Relaxed structures from a DFT study of interstitial O near the interface of amorphous ZrO2 on amorphous Al2O3

They can include metastable forms and reference structures, such as a clean host or a free molecule. Learned potentials proposed many of the starting structures, and made any amorphous part.

A periodic cell (Al104O317Zr80, charge -1, net moment 1 μB), relaxed in HSE06:
501
Lattice="11 11 0 -11 11 0 0 0 23.5601" pbc="T T T"
O 0.712 4.508 0.142
Al 3.296 7.121 0.067
Al 3.265 18.126 0.104
Zr 0.021 6.556 0.165
O 0.709 15.504 0.167
Zr 0.019 17.549 0.172
Zr 1.128 9.451 0.394
Zr 4.634 13.241 0.429
Zr -6.37 13.273 0.45
Zr 1.094 20.46 0.407
O -1.375 3.076 0.506
O 3.739 5.395 0.538
O -3.894 7.245 0.549
O 7.14 7.275 0.474
O -8.713 11.142 0.598
O 2.314 11.141 0.593
O -1.382 14.099 0.557
O 3.73 16.406 0.564
Zr -2.863 12.79 0.828
Zr 8.13 12.798 0.805
Zr -6.53 9.977 1.046
Zr 4.482 9.976 1.037
O -0.912 8.278 1.058
Zr -2.975 8.921 1.058
Zr 8.059 8.918 1.054
O -0.897 19.28 1.065
O 1.669 7.539 1.258
O 1.652 18.544 1.278
O 4.376 7.744 1.423
O -6.633 7.756 1.434
O -2.429 10.94 1.438
O 8.576 10.949 1.413
O -3.574 4.978 1.599
O -3.59 16.005 1.598
O 0.868 1.954 1.683
O 6.312 9.801 1.737
O 0.869 12.941 1.688
O -4.704 9.812 1.753
Zr -5.66 5.779 1.899
Zr 5.322 5.77 1.914
O -6.693 12.089 2.01
O 4.355 12.059 1.993
O -6.005 14.67 2.033
O 4.999 14.655 2.006
O -0.771 5.85 2.105
O -0.777 16.853 2.118
Zr 0.01 3.82 2.168
Zr 0.003 14.81 2.177
O 0.769 9.791 2.393
O 0.757 20.797 2.402
O -4.072 12.61 2.557
O 6.965 12.621 2.579
O 3.326 9.846 2.683
O -7.677 9.855 2.701
Zr -8.911 11.589 2.772
Zr 2.087 11.578 2.768
O 1.586 4.322 3.136
Zr -0.38 8.063 3.066
O -2.516 8.939 3.114
O 8.489 8.94 3.112
O 1.595 15.313 3.126
Zr -0.355 19.04 3.074
Zr 2.957 7.912 3.235
Zr 2.975 18.916 3.252
Zr -2.722 5.334 3.397
O 3.909 6.119 3.38
O -4.356 6.684 3.386
O 6.643 6.691 3.388
Zr -3.588 10.796 3.443
Zr 7.411 10.779 3.407
Zr -2.73 16.337 3.397
O 3.924 17.124 3.379
O -1.52 3.589 3.554
Zr -5.818 13.364 3.611
Zr 5.184 13.376 3.593
O -1.524 14.6 3.567
O 1.232 7.099 3.919
O 1.255 18.074 3.91
O -7.708 12.584 4.137
O 3.301 12.57 4.12
O -1.931 11.731 4.184
O 9.043 11.691 4.217
O -4.049 14.93 4.234
O 6.95 14.925 4.215
O -1.615 6.949 4.382
O -1.621 17.942 4.393
O -4.932 9.565 4.46
O 6.088 9.592 4.471
O -10.011 11.716 4.479
O 0.985 11.723 4.468
Zr 2.688 4.963 4.645
Zr 2.679 15.975 4.629
O -6.574 14.893 4.735
O 4.42 14.9 4.702
Zr -3.533 7.957 4.865
Zr 7.463 7.952 4.88
O -0.123 8.964 4.972
Zr -2.654 13.495 5.017
Zr 8.345 13.485 5.007
O -0.097 19.944 4.971
O -7.53 8.389 5.138
O 3.476 8.406 5.109
O -4.487 12.417 5.077
O 6.472 12.461 5.135
Zr -0.61 10.838 5.525
Zr 10.403 10.815 5.53
O 1.838 3.386 5.687
O -3.474 5.988 5.703
O 8.508 9.605 5.685
O -2.532 9.679 5.651
O 1.838 14.387 5.684
O -3.496 16.995 5.745
Zr -8.664 12.386 5.983
Zr 2.327 12.391 5.968
Zr -5.16 15.737 6.035
Zr 5.849 15.747 5.985
Zr -0.067 7.158 6.063
Zr -6.211 9.449 6.148
Zr 4.779 9.451 6.148
Zr -0.094 18.142 6.083
O 1.632 5.928 6.169
O 1.61 16.921 6.16
O -0.984 1.922 6.263
O -0.761 5.187 6.298
O -6.841 11.41 6.297
O 4.136 11.414 6.316
O -0.997 12.922 6.283
O -0.781 16.165 6.305
O 4.175 5.9 6.478
O 4.167 16.892 6.458
O -4.481 8.328 6.648
O -3.242 3.486 6.675
O 6.499 8.336 6.655
O -3.258 14.476 6.696
O -9.717 10.857 6.788
O 1.271 10.865 6.779
Zr 0.762 4.134 7.237
O -6.097 14.24 7.242
O 4.91 14.264 7.193
Zr 0.753 15.126 7.233
O 1.124 8.096 7.45
O 1.118 19.089 7.445
Zr -2.475 5.259 7.508
Zr 5.742 12.415 7.463
Zr -2.489 16.244 7.535
O -1.587 7.314 7.636
Zr -3.188 9.719 7.574
Zr 7.809 9.72 7.579
O -1.089 10.467 7.581
O 9.92 10.464 7.587
O 7.779 11.821 7.646
Zr -5.285 12.391 7.552
Zr 2.893 6.897 7.7
O -3.24 11.821 7.691
Zr 2.892 17.901 7.668
O -1.579 18.284 7.661
O 1.566 2.317 7.93
O -5.181 10.334 7.945
O 5.821 10.364 7.932
O 1.561 13.307 7.93
O -4.545 5.289 7.96
O -7.223 8.726 7.961
O 3.784 8.732 7.959
O -4.559 16.247 8.017
Zr -1.432 1.617 8.243
Zr -1.443 12.612 8.271
O -0.97 3.733 8.407
O -0.974 14.729 8.43
Zr 0.728 9.884 8.459
O 1.568 16.455 8.534
Zr 0.736 20.865 8.459
O 1.575 5.451 8.552
O -7.045 11.965 8.861
O 4.016 12.017 8.92
Zr 5.134 15.235 9.025
Zr -5.873 15.182 9.098
O 6.181 13.423 9.228
O -4.873 13.369 9.322
O 4.116 17.059 9.44
O 0 0.727 9.516
O -2.375 5.588 9.535
O 4.117 6.037 9.468
O -2.626 9.271 9.478
O 8.367 9.252 9.476
Zr 4.315 10.052 9.539
O -0.028 11.72 9.544
Zr -6.694 10.029 9.557
O -2.396 16.582 9.558
O 3.252 14.633 9.739
O 3.222 3.631 9.788
O -8.816 10.403 9.816
O 2.196 10.445 9.784
Zr -8.731 12.769 9.783
Zr 2.253 12.783 9.793
Zr -1.528 7.449 9.899
Zr -1.537 18.436 9.915
O 0.07 8.708 10.039
O 0.061 19.689 10.032
O -2.036 2.19 10.104
O -2.046 13.19 10.132
O -5.229 8.502 10.188
O 5.769 8.522 10.177
O 2.312 7.402 10.286
O 2.311 18.393 10.311
Zr 2.161 5.337 10.497
Zr 2.183 16.316 10.465
O 0.823 3.757 10.639
Zr -1.384 4.072 10.608
O 0.868 14.732 10.643
Zr -1.392 15.073 10.629
O -5.192 10.953 10.697
O 5.825 10.962 10.703
O -0.367 6.087 11.089
Zr -6.53 7.282 11.109
Zr 4.473 7.296 11.092
Zr 5.591 12.9 11.103
O -5.407 15.009 11.143
O 5.611 15.051 11.062
O -0.386 17.056 11.098
Zr -3.72 9.628 11.18
Zr 7.288 9.623 11.188
Zr -5.354 12.868 11.286
O 3.65 9.137 11.44
Zr -0.811 0.869 11.451
O -7.332 9.122 11.452
Zr -0.846 11.892 11.502
O -7.285 12.572 11.459
O 3.683 12.624 11.466
O -2.549 7.848 11.566
Zr 1.548 8.957 11.572
O -2.546 18.86 11.594
Zr 1.55 19.95 11.565
O 1.29 1.46 11.73
O 1.279 12.452 11.753
O 8.226 11.347 11.906
O -2.835 11.389 11.936
O -2.743 4.478 12.123
O -2.765 15.458 12.128
O -0.823 2.744 12.245
O 3.264 5.931 12.212
O -4.826 6.562 12.201
O 6.173 6.586 12.196
O 3.256 16.872 12.187
Al -4.463 4.833 12.275
O -0.057 10.127 12.286
O -0.806 13.78 12.259
Al -4.474 15.857 12.306
O -0.077 21.112 12.262
Al 0.877 3.195 12.353
Al 0.9 14.195 12.369
Al -0.215 6.293 12.859
Al -8.277 12.235 12.918
Al 2.719 12.225 12.924
O 6.456 13.105 12.92
Al -0.227 17.274 12.864
O 1.143 7.475 13
O 1.121 18.452 12.997
Al -3.429 7.343 13.094
O -3.994 9.092 13.136
O -4.63 13.047 13.127
Al -3.438 18.356 13.123
O 0.676 4.798 13.205
O 6.981 9.114 13.154
O 0.709 15.8 13.223
O -8.92 10.437 13.311
O 2.099 10.482 13.409
O 2.205 2.917 13.519
Al 8.105 12.345 13.494
Al -2.968 12.328 13.582
O 2.204 13.89 13.565
O -1.882 6.326 13.679
O -1.885 17.312 13.682
Al 2.791 6.595 13.822
O 4.233 11.657 13.829
O -1.188 11.775 13.824
O 9.815 11.755 13.83
Al 2.717 17.541 13.779
O -6.856 11.657 13.91
O -4.358 4.639 14.037
Al 0.304 21.667 14.031
Al -2.575 4.564 14.128
O -7.481 8.126 14.063
O 3.558 8.213 14.143
Al 0.299 10.684 14.064
O -4.351 15.707 14.058
Al -2.584 15.566 14.153
O -2.351 2.829 14.427
Al -7.488 9.957 14.353
Al 3.571 10.033 14.437
Al 5.621 12.53 14.405
O -2.363 13.832 14.456
O 4.383 16.84 14.644
O 4.408 5.92 14.685
O 7.032 11.467 14.694
Al 1.518 4.068 14.833
Al -4.148 9.618 14.828
Al 6.868 9.692 14.832
O -3.939 11.379 14.765
Al -5.475 12.405 14.757
O -4.216 7.337 14.884
O 6.798 7.374 14.917
Al 1.512 15.067 14.861
O 0.861 1.183 15.031
Al -0.778 2.122 15.066
Al -6.116 7.515 15.136
O 0.831 12.19 15.103
Al -0.799 13.12 15.092
O 1.96 5.813 15.236
Al 4.919 7.583 15.202
O -5.869 9.424 15.295
Al 5.421 15.621 15.296
Al -5.555 15.677 15.344
O 1.95 16.81 15.257
O 5.192 9.524 15.426
O -0.211 9.637 15.384
O -0.204 20.644 15.378
O -0.186 3.836 15.476
O 5.235 13.836 15.544
O -0.185 14.83 15.492
O -5.742 13.957 15.642
O 8.233 9.206 15.84
O -2.784 9.147 15.859
O -8.155 10.553 15.899
O -2.572 5.212 15.968
O 3.052 10.787 15.964
O -2.562 16.219 15.991
O 2.351 3.132 16.143
Al -2.791 7.295 16.076
Al -2.788 18.338 16.111
Al -8.785 12.247 16.175
Al 2.172 12.321 16.241
O 2.375 14.174 16.185
O -1.015 7.075 16.381
O -1.014 18.096 16.39
Al 9.331 10.438 16.541
O -5.947 11.761 16.509
O -1.406 12.221 16.497
O 9.629 12.239 16.486
Al -0.768 5.19 16.609
Al -1.746 10.424 16.579
Al -0.772 16.183 16.625
Al 0.034 8.473 16.681
Al 0.067 19.473 16.674
O -6.673 7.365 16.819
O 4.333 7.445 16.865
Al 2.227 6.243 16.974
Al -6.725 10.21 16.99
Al 2.238 17.239 16.992
O 5.834 15.885 17.059
O -5.105 16.042 17.077
Al 4.365 10.315 17.174
O 1.606 7.915 17.328
Al 5.504 13.449 17.321
O 1.622 18.909 17.347
O 5.276 11.777 17.395
Al -5.533 13.245 17.411
Al -3.38 4.717 17.522
O 0.711 5.478 17.531
O -3.789 13.847 17.546
O 7.25 13.885 17.537
Al -3.377 15.64 17.512
O 0.699 16.493 17.55
O -3.647 7.11 17.652
Al 8.505 12.682 17.743
O -3.614 18.225 17.704
O -0.659 9.718 17.813
O -3.008 11 17.842
O 8.039 10.998 17.824
Al -2.507 12.673 17.769
O -0.625 20.724 17.803
Al 2.565 3.346 17.914
O -8.428 12.483 17.879
O 2.461 12.534 17.947
O 3.18 5.187 18.024
Al 5.635 7.648 18.007
Al -5.37 7.668 17.959
O -5.431 9.405 17.964
Al 2.524 14.375 17.975
O -1.417 4.409 18.133
O -1.421 15.338 18.12
O 3.172 16.18 18.073
O 5.578 9.382 18.209
O -7.956 10.03 18.381
O 2.994 10.065 18.397
Al 4.891 5.006 18.591
O -6.625 14.205 18.552
O 4.391 14.178 18.59
Al 4.879 16.012 18.63
O -5.455 11.857 18.673
Al 2.141 8.649 18.861
Al 6.94 10.227 18.922
Al -4.264 10.376 18.9
Al 2.147 19.649 18.879
O 1.191 3.485 19.109
Al 0.186 4.972 19.2
O 1.16 14.541 19.156
Al 0.132 16.038 19.233
O -1.888 2.087 19.317
O -3.403 5.14 19.273
O -5.691 6.626 19.334
O -1.886 13.043 19.348
O -3.377 16.12 19.251
O 5.297 6.6 19.36
Al -0.308 10.372 19.425
Al -8.233 11.478 19.415
Al -0.285 21.381 19.415
Al -3.065 7.01 19.47
Al 2.671 11.496 19.451
Al -2.978 17.951 19.46
O -1.356 7.009 19.713
O -3.561 8.877 19.654
O 7.707 8.851 19.733
O -10.088 11.606 19.708
O -1.251 17.82 19.672
Al -2.202 3.867 19.779
O 0.695 8.986 19.83
O 0.848 11.632 19.759
Al -2.2 14.829 19.786
O 0.676 19.97 19.831
O 1.082 6.228 20.153
O 3.029 7.907 20.166
O 1.124 17.219 20.182
O 3.026 18.914 20.193
O 6.698 11.425 20.284
Al 1.04 2.259 20.382
O -8.214 12.974 20.439
Al 0.991 13.305 20.41
O -5.663 15.434 20.43
O 5.306 15.469 20.447
O -4.221 11.324 20.544
O 2.744 12.992 20.476
Al -0.012 7.567 20.601
O -1.537 10.754 20.595
O 9.477 10.826 20.565
Al -7.02 14.22 20.551
Al 3.959 14.222 20.579
Al 0.015 18.537 20.607
O -0.743 4.245 20.732
Al 8.255 12.3 20.709
O -7.264 10.602 20.79
O 3.739 10.623 20.762
Al -2.706 12.271 20.772
O -0.755 15.213 20.758
Al 2.663 6.303 20.993
Al 2.68 17.299 21.03
O -3.177 14.035 21.069
O 7.822 14.058 21.057
Al -5.301 6.109 21.18
Al 5.702 6.075 21.158
O -3.78 7.017 21.201
O -3.747 17.95 21.169
O 2.959 4.519 21.323
Al 7.242 8.682 21.424
Al -3.822 8.772 21.392
Al -7.078 8.865 21.429
Al 3.955 8.865 21.381
Al 5.262 11.279 21.442
O 2.959 15.514 21.368
Al -5.765 11.284 21.509
O -5.963 13.242 21.621
O 5.055 13.238 21.595
O 5.654 9.358 21.696
O -5.409 9.348 21.844
Al 6.362 14.476 21.845
O 4.308 6.947 21.933
Al -4.637 14.456 21.851
O -6.713 6.94 21.952
O 0.458 2.4 22.082
O 0.444 13.403 22.123
O 0.072 8.067 22.319
Al -1.463 10.605 22.341
Al 9.516 10.645 22.312
O 0.047 19.042 22.313
Al -0.659 3.847 22.544
O 8.451 12.026 22.484
O -2.43 12.052 22.532
O -4.626 5.083 22.587
O -2.644 9.318 22.604
O 8.397 9.313 22.595
Al -0.673 14.837 22.574
O -4.638 16.068 22.589
O 1.938 6.34 22.652
O 1.926 17.335 22.68
O -1.599 5.495 22.954
O -1.602 16.486 22.963
Al 2.476 4.541 23.099
O -7.934 8.916 23.078
O 3.115 8.922 23.052
O 0.07 10.931 23.096
Al 2.473 15.537 23.133
O 0.04 21.949 23.09
O 5.074 11.351 23.221
O -5.957 11.385 23.271
O 2.753 2.775 23.445
Al 1.257 1.536 23.509
Al -3.269 5.711 23.528
Al 1.262 12.527 23.515
O -4.421 13.688 23.511
O 6.569 13.703 23.504
O 2.759 13.769 23.461
Al -3.277 16.705 23.518

A periodic cell (Al104O317Zr80, charge -2), relaxed in HSE06:
501
Lattice="11 11 0 -11 11 0 0 0 23.5601" pbc="T T T"
O 0.723 4.505 0.12
Zr 0.022 6.553 0.147
Al 3.3 7.125 0.055
Al 3.249 18.067 0.086
O 0.704 15.486 0.168
Zr 0.031 17.541 0.163
Zr 1.144 9.44 0.387
Zr 4.632 13.241 0.428
Zr 1.123 20.451 0.399
O -1.336 3.058 0.478
O 3.748 5.399 0.514
O 7.165 7.299 0.498
O -8.683 11.143 0.543
Zr -6.365 13.356 0.475
O -3.836 7.217 0.579
O 2.322 11.137 0.602
O -1.38 14.108 0.57
O 3.71 16.35 0.551
Zr -6.441 9.925 0.819
Zr -2.853 12.8 0.827
Zr 8.148 12.81 0.802
Zr 4.498 9.978 1.028
O -0.882 8.277 1.058
Zr -2.95 8.905 1.058
Zr 8.106 8.931 1.06
O -0.858 19.283 1.079
O 1.691 7.529 1.244
O 1.671 18.504 1.261
O -6.594 7.688 1.359
O 4.388 7.755 1.407
O 8.592 10.966 1.428
O -2.424 10.951 1.469
O -3.542 4.939 1.58
O -3.566 16.025 1.615
O 0.908 1.933 1.678
O -4.686 9.811 1.707
O 6.333 9.807 1.721
O 0.866 12.929 1.684
Zr -5.646 5.769 1.867
Zr 5.346 5.804 1.912
O 4.381 12.064 1.994
O -6.697 12.175 2.004
O 5.015 14.651 1.996
Zr 0.031 3.796 2.148
O -0.749 5.841 2.09
O -5.972 14.731 2.054
O -0.75 16.852 2.129
Zr 0.007 14.803 2.181
O 0.805 9.766 2.401
O 0.857 20.747 2.417
O -7.578 9.837 2.518
O -4.059 12.633 2.58
O 6.994 12.644 2.599
O 3.357 9.858 2.681
Zr -8.823 11.559 2.731
Zr 2.095 11.573 2.766
O 1.604 4.316 3.112
Zr -0.353 8.039 3.066
O -2.5 8.937 3.112
O 8.499 8.946 3.117
O 1.607 15.3 3.119
Zr -0.291 18.99 3.082
Zr 2.965 7.927 3.219
Zr 3.02 18.942 3.159
Zr -2.709 5.323 3.373
O 3.919 6.141 3.372
O -4.331 6.665 3.369
O 6.649 6.694 3.402
Zr -3.59 10.795 3.387
Zr 7.416 10.784 3.38
Zr -2.72 16.334 3.42
O 3.952 17.139 3.352
O -1.507 3.566 3.53
Zr -5.814 13.395 3.624
Zr 5.188 13.398 3.598
O -1.523 14.588 3.575
O 1.262 7.064 3.904
O 1.33 18.034 3.872
O -7.676 12.569 4.143
O 3.305 12.579 4.113
O -1.97 11.696 4.24
O 6.964 14.931 4.218
O 9.032 11.661 4.253
O -4.041 14.942 4.257
O -1.596 6.939 4.374
O -1.597 17.937 4.396
O -4.885 9.589 4.457
O 6.12 9.617 4.483
O -9.97 11.68 4.453
O 0.984 11.725 4.461
Zr 2.674 4.991 4.625
Zr 2.666 16.034 4.604
O -6.584 14.925 4.734
O 4.418 14.934 4.684
Zr -3.515 7.954 4.86
Zr 7.481 7.961 4.886
O -7.507 8.474 5.035
O -0.076 8.952 4.958
Zr -2.661 13.489 5.038
Zr 8.353 13.48 5.004
O -0.048 19.917 4.966
O 3.489 8.435 5.086
O -4.53 12.472 5.135
O 6.457 12.493 5.161
Zr -0.597 10.817 5.533
Zr 10.44 10.795 5.521
O 1.844 3.393 5.666
O -3.468 5.996 5.713
O 8.573 9.537 5.722
O -2.46 9.582 5.694
O 1.855 14.416 5.674
O -3.483 17.002 5.758
Zr -8.664 12.385 5.963
Zr 2.326 12.41 5.956
Zr -5.173 15.764 6.043
Zr 5.841 15.771 5.976
Zr -0.071 7.156 6.074
Zr -6.211 9.451 6.132
Zr 4.783 9.461 6.147
Zr -0.115 18.149 6.125
O -0.954 1.925 6.249
O 1.633 5.935 6.176
O 1.601 16.943 6.171
O -0.758 5.179 6.285
O -6.843 11.405 6.299
O 4.135 11.427 6.316
O -0.971 12.931 6.279
O -0.785 16.166 6.308
O 4.166 16.934 6.446
O 4.182 5.933 6.485
O -4.489 8.333 6.637
O -3.226 3.478 6.675
O 6.502 8.348 6.657
O -3.234 14.467 6.721
O -9.711 10.856 6.789
O 1.28 10.872 6.772
Zr 0.77 4.131 7.223
O -6.096 14.25 7.235
O 4.912 14.28 7.182
Zr 0.759 15.131 7.222
O 1.13 8.106 7.448
Zr 5.756 12.43 7.435
Zr -2.47 5.247 7.504
Zr -5.276 12.394 7.509
Zr -2.487 16.231 7.549
O 1.121 19.096 7.466
O -1.562 7.29 7.649
Zr -3.187 9.714 7.573
Zr 7.821 9.725 7.585
O -1.078 10.476 7.588
O 9.936 10.473 7.589
O -3.228 11.815 7.647
O 7.797 11.824 7.621
Zr 2.887 6.906 7.724
Zr 2.886 17.901 7.693
O -1.562 18.272 7.691
O 1.573 2.32 7.916
O -7.225 8.73 7.938
O -5.175 10.342 7.947
O 5.832 10.384 7.929
O 1.577 13.317 7.919
O -4.545 5.294 7.953
O 3.793 8.744 7.951
O -4.557 16.245 8.02
Zr -1.413 1.619 8.226
Zr -1.443 12.621 8.259
O -0.96 3.734 8.4
O -0.962 14.735 8.437
O 1.575 5.443 8.55
Zr 0.737 9.896 8.456
O 1.558 16.454 8.541
Zr 0.744 20.871 8.471
O -7.052 11.958 8.849
O 4.027 12.028 8.928
Zr 5.141 15.238 9.02
Zr -5.866 15.164 9.1
O 6.194 13.43 9.214
O -4.872 13.349 9.31
O 4.121 17.061 9.44
O 0.018 0.733 9.512
O -2.379 5.577 9.533
O 4.135 6.025 9.465
O -2.624 9.257 9.469
O 8.379 9.254 9.478
Zr -6.687 10.029 9.548
Zr 4.326 10.06 9.53
O -0.018 11.736 9.531
O -2.401 16.577 9.572
O 3.252 14.645 9.728
O 3.222 3.635 9.781
O -8.806 10.395 9.826
O 2.205 10.454 9.776
Zr -8.722 12.768 9.77
Zr 2.262 12.791 9.785
Zr -1.517 7.436 9.892
Zr -1.53 18.429 9.932
O 0.078 8.704 10.024
O 0.066 19.69 10.042
O -2.024 2.184 10.092
O -2.056 13.19 10.119
O 2.332 7.401 10.228
O -5.229 8.491 10.18
O 5.785 8.526 10.165
O 2.319 18.393 10.304
Zr 2.169 5.337 10.492
Zr 2.186 16.314 10.469
O 0.825 3.758 10.631
Zr -1.379 4.068 10.602
Zr -1.399 15.064 10.637
O -5.193 10.938 10.705
O 5.825 10.962 10.713
O 0.864 14.748 10.663
O -0.364 6.083 11.075
Zr -6.524 7.279 11.117
Zr 4.49 7.292 11.074
Zr 5.604 12.904 11.091
O -5.399 14.997 11.14
O 5.62 15.059 11.055
O -0.394 17.055 11.115
Zr -3.714 9.616 11.174
Zr 7.293 9.624 11.188
Zr -5.337 12.858 11.289
Zr -0.802 0.866 11.444
O 3.658 9.13 11.418
O -7.276 12.587 11.44
O -7.325 9.113 11.464
Zr -0.834 11.879 11.491
O 3.694 12.665 11.462
O -2.538 7.837 11.561
Zr 1.558 8.958 11.552
O -2.544 18.861 11.602
Zr 1.553 19.944 11.576
O 1.299 1.46 11.719
O 1.29 12.465 11.728
O -2.823 11.374 11.92
O 8.23 11.352 11.897
O -2.732 4.476 12.119
O -2.77 15.447 12.144
O -0.818 2.738 12.24
O 3.279 5.944 12.198
O -4.818 6.562 12.205
O 6.178 6.579 12.193
O -0.031 10.135 12.247
O -0.819 13.76 12.25
O 3.245 16.869 12.197
Al 0.883 3.189 12.339
Al -4.45 4.831 12.274
Al -4.481 15.845 12.318
O -0.074 21.113 12.265
Al 0.881 14.184 12.382
Al -0.207 6.3 12.845
O 1.171 7.461 12.937
Al -8.259 12.246 12.903
Al 2.732 12.231 12.906
O 6.465 13.124 12.909
Al -0.239 17.262 12.882
O 1.112 18.439 13.002
Al -3.411 7.335 13.098
O -3.969 9.082 13.129
O 6.982 9.117 13.149
O -4.608 13.051 13.12
Al -3.441 18.353 13.128
O 0.677 4.798 13.182
O -8.918 10.448 13.299
O 0.68 15.779 13.254
O 2.12 10.525 13.382
O 2.203 2.923 13.511
Al 8.109 12.353 13.482
Al -2.956 12.31 13.573
O 2.154 13.847 13.602
O -1.866 6.317 13.679
O -1.899 17.303 13.695
Al 2.797 6.621 13.808
O -1.177 11.747 13.835
O 4.251 11.67 13.81
O 9.813 11.757 13.828
Al 2.712 17.535 13.798
O -6.833 11.666 13.875
O -4.345 4.66 14.039
Al 0.308 21.676 14.034
Al -2.56 4.571 14.14
O -7.508 8.127 14.082
O 3.572 8.236 14.123
Al 0.32 10.647 14.066
O -4.375 15.697 14.07
Al -2.607 15.545 14.167
Al -7.481 9.972 14.329
O -2.36 2.832 14.423
Al 3.574 10.053 14.427
Al 5.628 12.546 14.397
O -2.369 13.81 14.465
O 4.384 16.853 14.647
O 4.392 5.94 14.695
O -3.925 11.363 14.743
O 7.038 11.482 14.682
Al 1.484 4.104 14.805
Al -4.153 9.612 14.81
Al 6.875 9.71 14.822
Al -5.471 12.424 14.789
O -4.199 7.362 14.898
O 6.8 7.382 14.913
Al 1.476 15.045 14.885
O 0.851 1.202 15.026
Al -0.786 2.133 15.058
O 1.928 5.85 15.207
Al -6.128 7.527 15.157
Al 4.922 7.602 15.197
O 0.051 9.376 15.174
O 0.76 12.128 15.22
Al -0.844 13.059 15.156
O -5.876 9.42 15.255
Al 5.43 15.64 15.295
O 1.937 16.79 15.272
O -0.229 3.873 15.446
O 5.204 9.548 15.415
Al -5.593 15.668 15.357
O -0.192 20.647 15.381
O 5.239 13.857 15.531
O -0.21 14.784 15.529
O -5.824 13.967 15.662
O 8.241 9.221 15.828
O -2.809 9.181 15.91
O -8.138 10.607 15.864
O -2.596 5.224 15.995
O 3.07 10.808 15.954
O -2.589 16.19 16.004
O 2.288 3.183 16.126
Al -2.816 7.308 16.131
Al -8.778 12.293 16.145
Al -2.792 18.352 16.109
O 2.359 14.162 16.2
Al 2.157 12.307 16.263
O -1.052 7.082 16.439
O -1.026 18.086 16.385
Al 9.338 10.449 16.543
O -5.842 11.738 16.459
O -1.596 12.203 16.549
O 9.632 12.255 16.485
Al -0.791 5.207 16.623
Al 0.009 8.503 16.623
Al -0.818 16.145 16.637
Al 0.056 19.469 16.683
O -6.648 7.364 16.84
Al -2.072 10.479 16.822
Al 2.179 6.265 16.946
O 4.348 7.517 16.86
Al -6.701 10.247 16.936
Al 2.182 17.226 17.013
O 5.823 15.886 17.068
O -5.116 16.103 17.069
Al 4.381 10.325 17.161
O 1.564 7.913 17.333
Al 5.496 13.473 17.31
O 5.269 11.804 17.373
O 1.608 18.903 17.366
Al -3.397 4.724 17.545
O 0.714 5.434 17.522
O 7.245 13.899 17.537
Al -3.43 15.621 17.529
Al -5.68 13.089 17.58
O 0.648 16.474 17.563
O -3.672 7.161 17.699
O -0.726 9.792 17.741
Al 8.501 12.696 17.739
O -3.943 13.84 17.682
O -3.602 18.266 17.706
O 8.041 11.013 17.813
O -8.291 12.544 17.812
O -0.631 20.723 17.805
Al 2.577 3.405 17.876
O -5.435 9.45 17.903
Al -2.604 12.75 17.863
O 3.176 5.253 17.99
Al -5.385 7.726 18.008
Al 5.651 7.693 17.996
O -3.223 11.101 18.043
O 2.461 12.531 17.964
Al 2.509 14.368 17.986
O -1.483 15.266 18.107
O 3.142 16.183 18.082
O -1.404 4.42 18.155
O 5.599 9.422 18.218
O -7.922 10.024 18.328
O 3.003 10.062 18.383
Al 4.885 5.075 18.576
O 4.378 14.191 18.589
O -6.661 14.3 18.59
Al 4.856 16.031 18.624
Al 2.136 8.651 18.835
Al 6.971 10.24 18.932
Al 2.168 19.685 18.886
O -5.907 11.848 18.972
O 1.266 3.461 19.137
Al -4.553 10.477 19.064
Al 0.223 4.907 19.199
O 1.139 14.534 19.163
O -1.905 2.111 19.312
O -3.397 5.162 19.29
Al -7.823 11.522 19.307
Al 0.118 16.04 19.257
O -3.379 16.15 19.256
O -5.691 6.622 19.354
O 5.299 6.662 19.355
Al -0.324 10.385 19.392
O -1.887 13.049 19.405
Al -0.222 21.412 19.397
Al -3.164 7.055 19.53
Al 2.673 11.484 19.451
Al -2.967 17.97 19.453
O -10 11.599 19.608
O 7.745 8.871 19.74
O -1.237 17.797 19.654
Al -2.2 3.886 19.79
O -1.479 7.231 19.77
O -3.895 8.899 19.774
O 0.678 9.002 19.773
O 0.844 11.627 19.753
Al -2.22 14.844 19.81
O 0.683 19.969 19.828
O 1.016 6.249 20.133
O 2.998 7.916 20.164
O 1.13 17.221 20.165
O 3.042 18.921 20.196
O 6.724 11.433 20.294
Al 1.162 2.16 20.355
Al 0.993 13.292 20.41
O -5.653 15.507 20.435
O 5.318 15.453 20.45
O -8.096 12.92 20.459
O 2.744 12.979 20.478
Al -7.016 14.294 20.512
Al -0.054 7.615 20.587
O -1.547 10.732 20.578
O 9.526 10.858 20.551
Al 3.964 14.209 20.566
Al 0.022 18.54 20.591
O -0.736 4.271 20.722
O -4.225 11.301 20.727
Al 8.282 12.313 20.712
O -7.127 10.508 20.816
O 3.748 10.617 20.752
Al -2.715 12.26 20.815
O -0.77 15.237 20.767
Al 2.613 6.323 20.969
Al 2.678 17.287 21.011
O -3.189 14.049 21.095
O 7.846 14.074 21.084
Al -5.315 6.079 21.205
Al 5.702 6.129 21.156
O -3.733 17.974 21.167
O 2.93 4.548 21.285
O -3.806 7.001 21.277
O 2.948 15.492 21.342
Al 7.262 8.703 21.425
Al 3.959 8.862 21.373
Al 5.271 11.277 21.435
Al -5.841 11.571 21.436
Al -7.042 8.821 21.478
Al -3.932 8.767 21.533
O 5.062 13.226 21.581
O 5.665 9.363 21.688
O -5.979 13.396 21.664
Al 6.363 14.461 21.846
O -6.75 6.873 21.944
O 4.3 6.978 21.925
Al -4.623 14.538 21.879
O 0.505 2.381 22.037
O 0.437 13.402 22.118
O 0.091 8.092 22.313
O -5.466 9.153 22.291
Al -1.439 10.584 22.32
Al 9.547 10.651 22.292
O 0.038 19.025 22.303
Al -0.622 3.829 22.512
O 8.476 12.024 22.485
O -4.649 5.057 22.621
O 1.931 6.349 22.637
O -2.631 9.317 22.621
O 8.422 9.325 22.595
O -2.356 12.062 22.554
Al -0.677 14.834 22.579
O -4.641 16.133 22.619
O 1.905 17.297 22.658
O -1.583 5.486 22.939
O 3.118 8.931 23.047
O -1.602 16.485 22.972
Al 2.481 4.555 23.076
O -7.996 8.86 23.058
O 0.093 10.923 23.082
Al 2.459 15.504 23.109
O 0.053 21.939 23.1
O 5.07 11.352 23.212
O -5.961 11.491 23.211
O 2.757 2.799 23.434
O 2.751 13.74 23.443
Al 1.284 1.535 23.491
Al -3.253 5.692 23.509
Al 1.259 12.512 23.51
O -4.392 13.731 23.525
O 6.573 13.674 23.499
Al -3.26 16.729 23.542
